Within r2SCAN, the (111) surface of PbThTe3 (space group Fddd) is found to have an ionization energy of 5.89 eV. The (010) surface of CoBO3 (space group Ama2) was studied in r2SCAN, where its ionization energy equals 7.41 eV. Tl2Mg2S3O12(100) surface (space group P2_13, no. 198) was studied in r2SCAN, where its ionization energy equals 6.73 eV. Within r2SCAN, ZrCaO3(0001) surface (space group R-3, no. 148) is found to have an ionization energy of 4.39 eV. ordered Hg0.5Cd0.5Te(11-20) surface (space group R3m, no. 160) was studied in r2SCAN, where its ionization energy equals 5.27 eV. HfSe2(0001) surface (space group R-3m, no. 166) was studied in r2SCAN+rVV10, where its ionization energy equals 5.88 eV. InFeO3(121) surface (space group Pnma, no. 62) was studied in r2SCAN+U, where its ionization energy equals 6.45 eV. CuKO2(110) surface (space group Cmcm, no. 63) was studied in r2SCAN+U, where its ionization energy equals 4.08 eV. BiYTe3(001) surface (space group Fddd, no. 70) was studied in r2SCAN, where its ionization energy equals 5.26 eV. Ir2Si3Te3(0001) surface (space group R-3, no. 148) was studied in r2SCAN+rVV10, where its ionization energy equals 4.98 eV. Within r2SCAN+U, TiNiNa2O4(10-1) surface (space group P2/c, no. 13) is found to have an ionization energy of 4.69 eV. Within r2SCAN+rVV10, HfCdN2(110) surface (space group I-42d, no. 122) is found to have an ionization energy of 4.11 eV. The (110) surface of orthorhombic BeSiN2 (space group Pna21) was studied in r2SCAN+rVV10, where its ionization energy equals 5.52 eV. The (100) surface of GeAs4Se8 (space group F-43m) was studied in r2SCAN+rVV10, where its ionization energy equals 5.23 eV. GeO2(101) surface (space group I4_1/amd, no. 141) was studied in PBEsol, where its ionization energy equals 7.92 eV. Within r2SCAN, RhNi3NaCs2Te6(0001) surface (space group R-3m, no. 166) (no spin) is found to have an ionization energy of 2.28 eV.